DFT results

Q: What does DD-r²SCANH give for TaNd3O7 [Cmcm] (remark: 4f levels left out)?
A: The minimum direct energy gap less the fundamental gap with the dielectric-dependent hybrid DD-r²SCANH is 0.00 eV.

Task: estimate the r²SCAN, Reuss's bound at 300 K result for TiV2C2 [Immm].
Answer: r2SCAN-calculated K_Reuss at 300 K 199.8 GPa